Computed values

According to RPBE//r²SCAN+rVV10, the etch step (*N)2(*NH)SiF + HF(g) + H2O(g) → (*N)(*NH)SiF2 + *NH + H2O(g) (HF breaking the Si-N back bond (to *N), with H2O as the proton's relay) on β-Si₃N₄(0001) slab covered with 6.0 F/nm² and 6.0 NH/nm² (cell area 1.50 nm²) (remark: not checked against measurements; a better way to the gas may need less) has a desorption energy of the gas-phase product of 0.05 eV.